First-principles data

ZB indium monoarsenide, Mo incorporated on the In sublattice (Mo_In) by r2SCAN+rVV10 with HSE06 band edges (remark: further charges may be stable) => no. of unpaired electrons for defect charge +1 2